trirutile VTa₂O₆, temperature: 300 by Boltzmann equation in r²SCAN+U -> mean width of the phonons, as a share of their frequency, in r2SCAN+U at 300 K 2.0 %, share of the lattice thermal conductivity that is tunnelling between modes at 300 K by the Boltzmann equation in r2SCAN+U 5.29 %
tantalum vanadium oxide (TaVO₄) [I4₁md] by Boltzmann equation in r²SCAN+U -> mean width of the phonons, as a share of their frequency, in r2SCAN+U at 300 K 1.7 %
titanium tantalum vanadium oxide (TiTaVO₆) [I4₁md], temperature: 300 by Boltzmann equation in r²SCAN+U -> mean width of the phonons, as a share of their frequency, in r2SCAN+U at 300 K 4.0 %
VNa₂O₂F [C2/m], temperature: 300 by Boltzmann equation in r²SCAN+U -> mean width of the phonons, as a share of their frequency, in r2SCAN+U at 300 K 2.0 %, share of the lattice thermal conductivity that is tunnelling between modes at 300 K by the Boltzmann equation in r2SCAN+U 4.43 %
chromium oxide (Cr₅O₁₂) [P2₁/c], temperature: 300 by Boltzmann equation in r²SCAN+U -> mean width of the phonons, as a share of their frequency, in r2SCAN+U at 300 K 4.0 %
CoTlPO₄ [P2₁], temperature: 300 by Boltzmann equation in r²SCAN+U -> mean width of the phonons, as a share of their frequency, in r2SCAN+U at 300 K 7.5 %, share of the lattice thermal conductivity that is tunnelling between modes in r2SCAN+U at 300 K 56 %
sodium lead nickel oxide (Na₂PbNiO₄) [P2/m], temperature: 300 by Boltzmann equation in r²SCAN+U -> mean width of the phonons, as a share of their frequency, in r2SCAN+U at 300 K 2.6 %, share of the lattice thermal conductivity that is tunnelling between modes at 300 K by the Boltzmann equation in r2SCAN+U 4.68 %
CuMoO4 [C2/m] by Boltzmann equation in r²SCAN+U -> mean width of the phonons, as a share of their frequency, in r2SCAN+U at 300 K 8.0 %
sodium nickel oxide (Na₂Ni₅O₁₀) [C2/m], temperature: 300 by Boltzmann equation in r²SCAN+U -> mean width of the phonons, as a share of their frequency, in r2SCAN+U at 300 K 1.6 %, share of the lattice thermal conductivity that is tunnelling between modes at 300 K by the Boltzmann equation in r2SCAN+U 8.20 %
Fe₃Ge₂O₈ [Pnnm], temperature: 300 by Boltzmann equation in r²SCAN+U -> mean width of the phonons, as a share of their frequency, in r2SCAN+U at 300 K 1.7 %, share of the lattice thermal conductivity that is tunnelling between modes at 300 K by the Boltzmann equation in r2SCAN+U 4.96 %
strontium mercury manganese oxide (Sr₄HgMn₂O₉) [P321], temperature: 300 by Boltzmann equation in r²SCAN+U -> mean width of the phonons, as a share of their frequency, in r2SCAN+U at 300 K 2.8 %, share of the lattice thermal conductivity that is tunnelling between modes at 300 K by the Boltzmann equation in r2SCAN+U 26.43 %
Mg2Ni3O6 [C2], temperature: 300 by Boltzmann equation in r²SCAN+U -> mean width of the phonons, as a share of their frequency, in r2SCAN+U at 300 K 3.0 %, share of the lattice thermal conductivity that is tunnelling between modes in r2SCAN+U at 300 K 20 %
calcium ytterbium vanadium oxide (Ca₃YbVO₅) [Cm], temperature: 300 by Boltzmann equation in r²SCAN+U -> mean width of the phonons, as a share of their frequency, in r2SCAN+U at 300 K 1.6 %, share of the lattice thermal conductivity that is tunnelling between modes at 300 K by the Boltzmann equation in r2SCAN+U 2.84 %
Ag₂Mg₂FeAs₃O₁₂ [C2/c], temperature: 300 by Boltzmann equation in r²SCAN+U -> mean width of the phonons, as a share of their frequency, in r2SCAN+U at 300 K 2.5 %, share of the lattice thermal conductivity that is tunnelling between modes at 300 K by the Boltzmann equation in r2SCAN+U 30.55 %
nickel tantalum oxide (NiTaO₄) [I4₁md] by Boltzmann equation in r²SCAN+U -> mean width of the phonons, as a share of their frequency, in r2SCAN+U at 300 K 1.8 %
calcium vanadium oxide (CaV₂O₅) [Pmmn], temperature: 300 by Boltzmann equation in r²SCAN+U -> mean width of the phonons, as a share of their frequency, in r2SCAN+U at 300 K 1.6 %, share of the lattice thermal conductivity that is tunnelling between modes at 300 K by the Boltzmann equation in r2SCAN+U 4.72 %